Computed values

formula	symmetry	functional	bulk modulus K [GPa]
Ba2CoAgC	P4/mmm, no. 123	HSE06	52